| compound | symmetry | system | functional | remark | result |
|---|---|---|---|---|---|
| Au5Zn4Ge | P4/mmm | neutral Au vacancy (site 1 of 3), 40-atom supercell, referenced to the pure elements | vdW-DF2 | doubtful: it includes the strain energy of another functional's geometry | ΔEf -1.11 eV |
| NiYb | - | slab cut parallel to the (010) plane, thickness of about 10 Å, with substitution of the outermost Ni by Pt | DFT-r2SCAN | 4f moments left out | net spin moment 0.00 μB/atom |
| (001) Ta10Nb surface | C2/m | 7.1 Å thick layer | rev-vdW-DF2 | doubtful: it includes the strain energy of another functional's geometry | specific surface energy 3.01 J/m^2 |
| Nb3AsP2 | Fdd2 | - | DFT-PBEsol | - | V/N 16.1 Å^3/atom |
| Y4N3 | I4/mmm | - | optB88-vdW | - | DOS near EF (about ±0.4 eV) 0.363 states/eV per atom |
| YCo2Si2 | I4/mmm | neutral Co vacancy, 25-atom supercell, referenced to the pure elements | DFT-PBEsol | - | ΔEf 1.83 eV |
| Ba6ZrS8 | Fm-3m | neutral S vacancy (6-fold site), cell size N_atoms = 30 | DFT-r2SCAN | doubtful | total spin moment per cell 0.250 μB; maximum local spin moment 0.007 μB |
| ZrSnS3Se | C2/m | In on the Sn site (next to 4 S and 2 Se), substituted fraction x = 1/4 | DFT-HSE06 | doubtful: it includes the strain energy of another functional's geometry | substitution energy E_sub 0.65 eV |
| BaCaCdPAs | Cmc21 | - | DFT-r2SCAN | - | lattice parameter along the a axis 4.401 Å; b-axis length 17.51 Å; lattice constant c 7.191 Å; mass per unit volume 4.743 g/cc; mean nearest-neighbor separation 2.833 Å; average distance between Ca and its 9 nearest neighbours 3.189 Å |
| GeO2 | Ima2 | Bi on the Ge site, substituted fraction x = 1/12 | DFT-PBEsol | - | total spin moment per cell 1 μB; maximum local spin moment 0.292 μB |
| monoclinic CaGe2O5 | - | - | PBEsol+D3(BJ) | - | theoretical max. energy gap near EF 2.752 eV; theoretical gap between the highest occupied and lowest unoccupied levels 2.752 eV |
| KFeO3 | R-3m | - | DFT-r2SCAN | - | V/N 12.7 Å^3/atom |
| (001) RuIr surface | Pmma | 14.1 Å thick layer | r2SCAN+rVV10 | - | theoretical band gap 0.00 eV |
| PdNi7Ge4 | Pm | - | DFT-r2SCAN | - | DOS near EF (about ±0.4 eV) 0.435 states/eV per atom |
| Mg2Rh | I4/mmm | (110) surface, 4.5 Å film | WC | doubtful: it includes the strain energy of another functional's geometry | specific surface energy 1.38 J/m^2 |
| (10-10) Y3PtGa3Sn2 surface | P-62m | 18.8 Å thick layer | DFT-r2SCAN | - | DOS near EF (about ±0.2 eV) 0.360 states/eV per atom |
| Zr3IrN | Cmcm | neutral Zr vacancy (14-fold site), cell size N_atoms = 30 | r2SCAN+SOC | - | DOS near EF (about ±0.4 eV) 0.621 states/eV per atom |
| Ga2S2Te | I41md | Be on the Ga site, substituted fraction x = 1/16 | r2SCAN+D3(BJ) | - | total spin moment per cell 1 μB; maximum local spin moment 0.377 μB |
| β-BeO | - | Si on the Be site, substituted fraction x = 1/16 | DFT-HSE06 | doubtful: it includes the strain energy of another functional's geometry | substitution energy E_sub 6.53 eV |
| (10-10) RbK2I3 surface | P-3m1 | 13.1 Å thick layer | WC | - | theoretical band gap 2.96 eV |
| (101) SrSc4Zn5 surface | P4/mmm | 10.0 Å thick layer | DFT-HSE06 | doubtful: it includes the strain energy of another functional's geometry | specific surface energy 1.31 J/m^2 |
| PtAgCu6 | P4/mmm | neutral Ag vacancy, cell size N_atoms = 32 | DFT-r2SCAN | - | average outward movement of the atoms coordinating the defect site -0.073 Å; greatest distance moved by any host atom 0.108 Å |
| Sc2HfO5 | Cmcm | - | SevenNet-l3i5+D3(BJ) (machine-learned potential) | - | bulk modulus K 165 GPa |
| ZrTiPd14 | P4/mmm | neutral Pd vacancy (site 5 of 5), 32-atom cell, from the pure elements | DFT-HSE06 | doubtful: it includes the strain energy of another functional's geometry | ΔEf 1.70 eV |
| Hf4ZrCN4 | I4mm | neutral C interstitial, 50-atom supercell, referenced to the pure elements | r2SCAN+SOC | doubtful: it includes the strain energy of another functional's geometry | ΔEf 4.06 eV |
| K2CuNbSe4 | Fddd | (100) surface, 7.1 Å film | HISS | - | electron affinity (EA) 3.67 eV |
| Ca2Al3Ga5 | C222 | - | MS-PBEl | doubtful: it includes the strain energy of another functional's geometry | ΔE_mix vs. I4/mmm CaAl4 and I4/mmm CaGa4 -37.94 meV per atom |
| Fe2Ir | Cmcm | (001) surface, 10.1 Å film | PET-OMat-S (machine-learned potential) | not the ground state | specific surface energy 2.10 J/m^2 |
| CrGaAl2 | I4/mmm | neutral Al antisite on the Ga site, 32-atom supercell, referenced to the pure elements | DFT-r2SCAN | - | ΔEf -0.16 eV |
| H2CuSeO5 | P-1 | neutral H vacancy (site 2 of 2), 36-atom cell, from the pure elements | DFT-r2SCAN | - | ΔEf 2.50 eV |
| Au2GaSn2 | Cmc21 | In on the Ga site, substituted fraction x = 1/6 | DFT-PBEsol | - | DOS near EF (about ±0.4 eV) 0.293 states/eV per atom |
| BeZnS2 | Pmn21 | - | WC | doubtful: it includes the strain energy of another functional's geometry | E_f -0.96 eV atom⁻¹ |